{"formula": "TiAuGa", "sg": "P63/mmc", "xc": "r²SCAN", "⟨V_Bader⟩(Ti) [Å³]": 11.2, "⟨V_Bader⟩(Au) [Å³]": 23.4, "⟨V_Bader⟩(Ga) [Å³]": 14.6}